{"formula": "Be2 Cd1 Mg2 Te5", "sg": "Cc", "xc": "r2SCAN+rVV10", "hole mass in the heaviest direction [mₑ]": 1.48, "holes' distance to the next band at their edge [eV]": 0.04, "holes' least distance to the next band, among the states near their edge [eV]": 0.01, "distance from the holes' edge to the other spin's [eV]": 0.00}